An O atom (bonded to 3 In at 2.12 to 2.21 Å) in amorphous In-Ga-Zn oxide (In:Ga:Zn = 4:2:3) (defect-free, quenched sample 6) was studied in HSE06 on r2SCAN geometries (remark: such values missed their lab check; a learned potential made the glass), where its quadrupole coupling C_Q of ¹⁷O equals 4.34 MHz.
Within LAK on r2SCAN geometries, an O atom (bonded to 3 In and 1 Zn; to 2 In and 1 Zn without the defect; 3.71 Å from the defect) at an O vacancy holding one H (charge -1; as H on metal; the missing O was bonded to 2 In, 1 Ga and 1 Zn; nearest metals Zn at 1.8 Å, In at 1.8 Å, Zn at 2.5 Å, In at 2.7 Å and In at 3.5 Å) in amorphous In-Ga-Zn-O (In:Ga:Zn = 4:1:1) (remark: such values missed their lab check; a learned potential made the glass; it may ionize in a larger cell; metals trap two of the electrons, and in HSE06 such forms are almost never as stable as charge +1) is found to have a quadrupole coupling C_Q of ¹⁷O of -3.04 MHz.
An O atom (bonded to 3 In and 1 Zn; 3.77 Å from the defect) at an O vacancy holding one H (charge +1; as H on metal; the missing O was bonded to 2 Ga and 1 Zn; nearest metals Ga at 1.8 Å, Ga at 2.0 Å, Zn at 2.7 Å, Zn at 2.9 Å and Zn at 3.2 Å) in melt-quenched amorphous InGaZnO<sub>4</sub> (quench rate 3 K/ps) was studied in r²SCAN (remark: such values missed their lab check; a learned potential made the glass; the sign means little, as η is near 1), where its quadrupole coupling C_Q of ¹⁷O equals 2.30 MHz and its field-gradient asymmetry η equals 0.94.
An O atom (bonded to 3 In; 3.94 Å from the defect) at an O vacancy holding one H (charge +1; as H on metal; the missing O was bonded to 3 In and 1 Zn; nearest metals In at 2.0 Å, In at 2.4 Å, In at 2.5 Å, Zn at 2.9 Å and In at 3.4 Å) in amorphous In-Ga-Zn oxide (In:Ga:Zn = 5:1:3) was studied in r²SCAN (remark: such values missed their lab check; a learned potential made the glass; the structure isn't a minimum in HSE06), where its quadrupole coupling C_Q of ¹⁷O equals 3.76 MHz and its field-gradient asymmetry η equals 0.58.